Simulation summary

monoclinic In₃GaSeS₃ (#6), Si_In (next to 1 In and 3 S), 1 out of 12
functional: HSE06
remark: doubtful: it includes the strain energy of another functional's geometry
substitution energy: 1.9 eV

monoclinic MnPtSeS₃ (#6)
functional: rev-vdW-DF2
remark: not the ground state; doubtful: it relaxed to a cell whose proportions differ from the given one's by over 8%
volume: 18 Å³ per atom

tetragonal AuCu₄ (#87), (110) surface plane, 16.5 Å thick film
functional: HISS
density of states within about 0.2 eV of the Fermi level: 0.221 states/eV per atom

tetragonal Ru₄GeSi₃ (#123), (110) surface plane, 8.3 Å thick film
functional: HSE06
density of states within about 0.2 eV of the Fermi level: 0.307 states/eV per atom

AgHg2BSe4 (I-4), (100) surface, 14.4 Å film
functional: HSE06
calculated smallest direct gap: 1.119 eV

Ni4ZnO5 (Immm), (001) surface, 7.3 Å film
functional: r2SCAN
remark: not the ground state
calculated band gap: 0.0 eV

YMn2Ga4 (I4/mmm)
functional: HSEsol
calculated band gap: 0.0 eV

tetragonal Ta₈Zn (#139), (110) surface plane, 13.6 Å thick film
functional: r2SCAN
density of states within about 0.2 eV of the Fermi level: 0.935 states/eV per atom